N_O–Mo_In in cubic indium(III) oxide (charge +1, spin 1/2, on the In site with 6 O at a mean 2.19 Å, about C1 symmetry, nucleus: In with 6 O at 2.12 to 2.27 Å, 3.4 Å from the atom with the most spin) was studied in r²SCAN on HSE06 geometries, where its quadrupole coupling eQVzz/h of ¹¹⁵In equals 99.4 MHz and its net spin on the atom (in its Voronoi cell) equals 0.011 electrons.
Within r²SCAN on HSE06 geometries, Li on Zn's site next to Zn on Ga's site in InGaZnO4 [P2/m] (Ga and Zn ordered in rows, charge +1, spin 3/2, about C1 symmetry, nucleus: In with 6 O at 2.15 to 2.24 Å, 4.45 Å from the atom with the most spin) is found to have a quadrupole coupling eQVzz/h of ¹¹⁵In of 177 MHz and a net spin on the atom (in its Voronoi cell) of -0.001 electrons.